DFT results

When substitutional N on an O site with added H near the amorphous Al2O3/amorphous InGaZn4O7 interface (6.4 Å into the a-InGaZn4O7 from interface 1) is calculated with DFT-r2SCAN (remark: one site in one model; shallow levels aren't counted; includes a wider rearrangement of the stack; its depth differs with its charge), the equilibrium charge state for E_F = E_VBM of a-InGaZn4O7 is 4 e and the charge state of lowest formation energy at the conduction band minimum of amorphous InGaZn4O7 is 0.00 e.
We ran r²SCAN ΔSCF on r²SCAN+rVV10 geometries on a surface O atom (bonded to 3 La, and to Hf of the adsorbate; 0.9 Å below the adsorbate-free surface's top heavy atom) beside the adsorbed product of the step O-H* + HfCl4 → O-HfCl3* + HCl on hexagonal La2O3(0001) hydroxylated to 10.0 OH groups/nm² (adsorption density 0.83 nm⁻²) (remark: its lab check passed, but had no case like this; one of several forms of this termination; the surface is metastable, as it has a lower form; the substrate's O line converged slowly; the product may have lower forms) and found that its initial-state part of BE(O 1s) − BE(substrate O 1s) is 0.66 eV.
When CF3COOH on the 2×1 reconstructed Si(100) surface terminated by one H per dimer atom (coverage 0.85 per nm², reacted: 1 of its O on 1 Si, 1 of its C on 1 Si, inserted into a surface bond, and in the surface 1 Si-Si bond opened) is calculated with ωB97M-V//r²SCAN+rVV10 (remark: not checked against measurements; other products may be lower), the adsorption energy with surface reaction, referenced to the gas-phase molecule (exothermic negative) is -1.27 eV.
We ran DFT-PBEsol on Co hopping between interstitial positions in rutile SnO2 (path: the lowest for long-range travel along one line, charge +2) (remark: the supercell may bias an open shell's anisotropy; not checked against measurements) and found that its strain derivative of the migration barrier for biaxial strain in the (001) plane (tensile positive) is -14 meV/% and its strain sensitivity of the diffusion (migration) barrier, ∂E_m/∂ε, uniaxial stress along [100], tension positive is -3 meV/%.
When antipolar orthorhombic (Pbca) Hf0.5Zr0.5O2 with Y on 12.5% of the cation sites, Ti on 6.25% of the cation sites and compensating vacancies on 3.12% of the O sites (stress-free, one quasi-random Hf13Zr13Y4Ti2O62 cell) is calculated with DFT-PBEsol (remark: not checked against measurements), the shortest pseudocubic lattice parameter is 5.043 Å, the b_pc (a_pc ≤ b_pc ≤ c_pc) is 5.104 Å and the max(a_pc, b_pc, c_pc) is 5.235 Å.
When slip by 1/2[1-11] on (110) in Nb [Im-3m] (under 2% tensile biaxial strain in the plane) is calculated with LDA on r²SCAN geometries (remark: not checked against measurements), the γ_us (normal relaxation only) is 787 mJ/m².
When the etch step (*O)3Si(SH) + HCl(g) → (*O)2SiCl(SH) + *OH (HCl breaking the Si-O back bond) on α-cristobalite SiO2(101) surface with 4.9 single silanols/nm² (lateral cell size: 1.63 nm²) is calculated with rev-vdW-DF2//r²SCAN+rVV10 (remark: not checked against measurements), the adsorption energy E_ads before reaction (negative = exothermic) is -0.36 eV, the ΔE_rxn from isolated reactants to product is 0.95 eV and the net energy change from non-interacting reactants to product at the preferred site among those tested is 0.11 eV.
When an O₂Si-back-bonded Si dangling bond near the SiO2/Si(110) interface (1.4 Å into the amorphous SiO2 from interface 1, total charge 0, reaction: Si-H + H′2 → Si-H′ + HH′) is calculated with DFT-r2SCAN (remark: one path at one site in one model; the same calculation in HSE06 missed its lab check), the E_TS − E_IS is 1.93 eV, the reverse energy barrier is 2.37 eV and the energy of reaction (final minus initial state) is -0.44 eV.
When an In atom (with a share of the trapped electrons; neighbours O at 2.07, 2.15, 2.19 and 2.30 Å; nearest metal In at 2.96 Å; 1.95 Å from the defect) at an O vacancy (charge 0; the missing O was bonded to 3 In; nearest metals In at 1.9 Å, In at 2.0 Å, In at 3.0 Å, Zn at 3.3 Å and In at 3.6 Å) in low-density a-InGaZnO4 model with ρ = 4.75 g·cm⁻³ is calculated with DFT-r2SCAN (remark: not checked against measurements; a learned potential made the glass; with the core hole its sign may differ), the In 1s binding energy shift without final-state effects, relative to the In average in the defect-free film is -0.04 eV and the initial-state indium 1s core-electron binding energy minus that of the same atom without the defect is 0.22 eV.
When a surface N atom (bonded to H and Al, and to C of the adsorbate; accepting 2 H bonds from N, donating an H bond to N; level with the adsorbate-free surface's top heavy atom) beside reacted CF2 (turned into CHF2 (with H from the slab, on N)) on AlN(0001) with 75% NH2 and 25% NH3 on the top-layer Al sites (adsorption density 1.00 nm⁻²) is calculated with r²SCAN ΔSCF on r²SCAN+rVV10 geometries (remark: its lab check passed, but had no case like this; the slab has an unscreened polarization field; the slab's own field lowers the top's lines by roughly 0.55 eV against the substrate's; other products may be lower), the nitrogen 1s ionisation energy referred to the adsorbate-free surface's vacuum level after calibration against a single measured line is 402.11 eV, the ΔE_B(N 1s) relative to the substrate line is 1.40 eV and the initial-state part of BE(N 1s) − BE(substrate N 1s) is 0.47 eV.
When the reaction Si-N + H2O → Si-OH + H-N of one molecule with one Si-N bond in amorphous SiOCN with 11% H (modelled as Si40O40N18C10H14) (at one 1.72 Å bond picked as typical, with the attacked Si bonded to 2 O and 2 N, and the leaving N to 3 Si at angles of 122° and 127° to the bond) is calculated with rev-vdW-DF2 on r²SCAN+rVV10 geometries (remark: not checked against measurements; the glass is a bond-switching model), the pre-reactive complex energy relative to the separated reactants (free molecule and empty glass) is -0.23 eV.
We ran r²SCAN-D4//ωB97X-D3(BJ) on the gas-phase reaction HfCpCl3 + Si(OH)(NH2)3 → Hf(OSi(NH2)3)Cl3 + CpH (second reactant: a molecular model of a silanol on nitride; surface modeled: silicon nitride) (remark: not checked against measurements; the new group bends back onto the metal, which a surface may not allow) and found that its enthalpy change from reactants to products at 298 K is -31.9 kJ mol⁻¹.